DFT results

Task: estimate the RPBE on rescaled r2SCAN geometries result for (10-10) cleavage through a layer of substitutional Re on Ta sites in TaN (tantalum nitride) [P-6m2, #187] (WC-type structure, 2.95 Re per nm² or 1 per 4 primitive surface cells, neutral cell, cleaved between planes 1.70 Å apart, N-terminated on one side and Ta-terminated on the other) (remark: not checked against measurements; may be of another magnetic state).
Answer: change in work of separation per Re solute atom vs. the undoped crystal, without surface relaxation -2.24 eV, maximum traction under rigid separation (estimated at the r2SCAN peak-traction opening) 45.4 GPa and estimated change in peak cohesive stress (σ_max − σ_max,pure)/σ_max,pure at the r2SCAN peak-traction opening -17.9 %